First-principles data

Compound & Space group & System & Method & Result \\
\hline
WCo2B4 & Immm & (001) surface & r²SCAN & O adsorption energy (r2SCAN) -0.46 eV \\
Ti2Sn3O10 & P-421m & neutral missing oxygen atom, O-rich regime & r²SCAN & formation energy E_f 4.33 eV \\
ErPd2Ge & Pnma & (201) surface plane & r²SCAN & E_vac − EF 4.01 eV \\
trimagnesium diarsenate (Mg3(AsO4)2) & Cmce & (131) surface plane & r2SCAN+U & surface energy 1.04 J m⁻² \\